DFT results

MgTiAu4, (010) film, about 9 Å thick ({001} on the underlying tetragonal axes), with Cu for the outermost Au by GGA-PBEsol => density of states within about 0.2 eV of the Fermi level 0.764 states/eV per atom, spin polarisation near the Fermi level 26.98 %, largest spin moment on one atom 0.731 μB
SrPd2InSi (P4/nmm, tetragonal), (1 0 0) slab, 8.7 Å slab by OFR2 => density of states within about 0.2 eV of the Fermi level 0.672 states/eV per atom
Sc3Au2Cu (P4/mmm, tetragonal), (1 1 0) slab, 11.7 Å slab by r2SCAN+rVV10+SOC => density of states within about 0.2 eV of the Fermi level 0.705 states/eV per atom
Mn2AuC (R-3m, rhombohedral), (11-20) slab, 8.6 Å slab by WC => density of states within about 0.2 eV of the Fermi level 0.606 states/eV per atom, spin polarisation near the Fermi level -27.24 %, largest spin moment on one atom 3.035 μB
LaY5Sb6 (C2/m), (010) surface, 19.6 Å film by optPBE-vdW => density of states within about 0.2 eV of the Fermi level 0.242 states/eV per atom
Au2CuSn4 (C2/m), (001) surface, 17.6 Å film by GGA-PBEsol => density of states within about 0.2 eV of the Fermi level 0.391 states/eV per atom
AgCu5 (Amm2, orthorhombic), (0 1 0) slab, 6.6 Å slab by HSE => density of states within about 0.2 eV of the Fermi level 0.209 states/eV per atom
ScZrPtPd, (110) film, about 9 Å thick, with Ag for the outermost Pd by rVV10 => density of states within about 0.2 eV of the Fermi level 0.957 states/eV per atom
Sc5SnBi4 (I4/m, tetragonal), (1 0 0) slab, 9.4 Å slab by HISS => density of states within about 0.2 eV of the Fermi level 0.362 states/eV per atom
Ti4VGe3 (I4/mcm, tetragonal), (1 0 1) slab, 11.1 Å slab by DFT-LDA => density of states within about 0.2 eV of the Fermi level 1.080 states/eV per atom
Au9Sn (C2/m, monoclinic), (0 1 0) slab, 8.3 Å slab by HSE => density of states within about 0.2 eV of the Fermi level 0.267 states/eV per atom
Mg2LaY2 (Cmcm) by HSE => density of states within about 0.2 eV of the Fermi level 1.015 states/eV per atom
La3Cu (Imm2, orthorhombic), (1 0 0) slab, 7.2 Å slab by GGA-PBEsol => density of states within about 0.2 eV of the Fermi level 1.296 states/eV per atom
HfCuSi2 (P4/nmm, tetragonal) by r²SCAN => density of states within about 0.2 eV of the Fermi level 0.374 states/eV per atom
CrN (P6_3/mmc, hexagonal) by GGA-PBEsol => density of states within about 0.2 eV of the Fermi level 0.666 states/eV per atom
RuCu5 (C2/m, monoclinic) by optB88-vdW => density of states within about 0.2 eV of the Fermi level 0.457 states/eV per atom
CaFe2SiP (I4mm, tetragonal), (1 0 0) slab, 7.7 Å slab by GGA-PBEsol => density of states within about 0.2 eV of the Fermi level 0.785 states/eV per atom, spin polarisation near the Fermi level -34.55 %, largest spin moment on one atom 1.604 μB
La4N2O (R-3m, rhombohedral), (11-20) slab, 5.4 Å slab by GGA-PBEsol => density of states within about 0.2 eV of the Fermi level 0.798 states/eV per atom
TiPdP, (001)-oriented slab, film thickness ~11 Å, plane indexed on the ordered lattice, Zr replacing the outermost Ti atoms by SOGGA => density of states within about 0.2 eV of the Fermi level 0.739 states/eV per atom
Cu5P2 (Ibam, orthorhombic), (1 1 0) slab, 10.2 Å slab by HSE => density of states within about 0.2 eV of the Fermi level 0.316 states/eV per atom
BaIr2BAs (I4mm, tetragonal) by r²SCAN => density of states within about 0.2 eV of the Fermi level 0.275 states/eV per atom
HfZrCoSi2 (I-4m2, tetragonal), (1 0 0) slab, 7.6 Å slab by GGA-PBEsol => density of states within about 0.2 eV of the Fermi level 0.948 states/eV per atom, largest spin moment on one atom 0.000 μB, spin polarisation near the Fermi level -4.11 %
Sc6Se2S3 (C2/m), (010) surface, 11.0 Å film by DFT-LDA => density of states within about 0.2 eV of the Fermi level 0.744 states/eV per atom
AlB2-type ScB2 (P6/mmm, hexagonal) by HSE => density of states within about 0.2 eV of the Fermi level 0.223 states/eV per atom, mean Fermi velocity 7.344 10⁵ m/s